Computed values

When orthorhombic La-Pd compound LaPd in Pnma is calculated with DFT-r2SCAN, the spectral width of the hyperbolic regime is 0.00 eV and the ⟨ε_2^inter⟩ (800–2500 nm) is 33.
We ran r2SCAN shifted to the HSE06 gap on K3ScGe2O7 in P63/mmc and found that its n(0) is 1.68, its ion-clamped dielectric constant is 2.81, its RI at 589 nm is 1.70, its birefringence in the long-wavelength limit is 0.004, its Δn at 589 nm is 0.005 and its ν_d is 44.
We ran r2SCAN+rVV10 on rhombohedral Ta3VMoSe10 (tantalum vanadium molybdenum selenide) in R3m and found that its modulus of rigidity is 28.7 GPa, its elastic modulus is 71.3 GPa, its Poisson's ratio σ is 0.24, its mass density is 7.58 g cm⁻³, its B is 35.9 GPa and its elastic anisotropy index Aᵁ is 4.2.
When Ru2MnGa in P4/mmm is calculated with DFT-r2SCAN, the unscreened free-electron (Drude) plasma energy is 4.83 eV, the smallest principal Drude plasma energy ħω_p is 4.67 eV, the lowest plasmon frequency is 19.79 eV, the fraction of incident sunlight absorbed by an opaque specimen is 41 %, the T_lum (film thickness 10 nm) is 23 % and the spectral width of the hyperbolic regime is 0.00 eV.
When orthorhombic Cl3Cs2CuF in Immm is calculated with r2SCAN+rVV10, the average electron effective mass is 1.50 m_0.
When cubic Pd-Au-In compound Pd2AuIn in Fm-3m is calculated with DFT-r2SCAN, the Bader partial charge averaged over Pd sites is -0.25 e, the Bader partial charge averaged over Au sites is -0.32 e and the Bader partial charge averaged over In sites is 0.82 e.
When Sn-119 Moessbauer spectrometry of orthorhombic YBiSn2O7 (yttrium bismuth tin oxide) in Imma is calculated with DFT-r2SCAN, the average Mössbauer isomer shift (IS) referenced to CaSnO3 or SnO2 is 0.12 mm/s.
We ran r2SCAN+rVV10 on rhombohedral K3Ag3CdBr8 (potassium silver cadmium bromide) in R-3m and found that its n(K 3p) per atom summed over filled states is 6.0, its VBM-referenced center of mass of the occupied K 3p partial DOS is -12.73 eV, its n(Ag 4d) per atom summed over filled states is 9.9, its VBM-referenced center of mass of the occupied Ag 4d partial DOS is -1.82 eV, its n(Cd 4d) per atom summed over filled states is 10 and its VBM-referenced center of mass of the occupied Cd 4d partial DOS is -7.70 eV.
We ran DFT-r2SCAN on tetragonal Cu-Ag compound CuAg2 in I4/mmm and found that its reflectivity at 450 nm is 60 %, its reflectivity at 550 nm is 81 %, its reflectivity at 633 nm is 92 % and its reflectivity at 650 nm is 93 %.
When defect chalcopyrite Ga2HgSe4 is calculated with DFT-HSE06, the theoretical band gap is 1.90 eV. Experiment gives it a band gap of 1.95 eV (defect chalcopyrite, 298 K).
When tetragonal BrCl2CrK in P4/mmm is calculated with r2SCAN+U+rVV10, the shortest Cr–Cl distance is 2.45 angstrom, the shortest Cr–Br distance is 2.64 angstrom and the shortest K–Br distance is 3.46 angstrom.
When trigonal SrNpZrO6 (strontium neptunium zirconium oxide) in P-31c is calculated with r2SCAN+U, the magnetic polarization J is 0.082 T.